Simulation summary

Calculations on clean monoclinic ZrO$_{2}$($\bar{1}$11) substrate after MoO$_{2}$Cl$_{2}$ adsorption (not dissociated, surface concentration 0.75E14 cm-2) with r2SCAN+rVV10 (remark: at best metastable, as a reacted form is lower in r2SCAN+rVV10) yield a shortest bond from adsorbate Cl to surface Zr of 2.60 Å, a shortest bond from adsorbate Mo to surface O of 1.86 Å, a shortest bond from adsorbate O to surface Zr of 2.15 Å, a largest Δd(Mo-Cl) on adsorption of 0.288 Å and a largest Δd(Mo-O) on adsorption of 0.094 Å.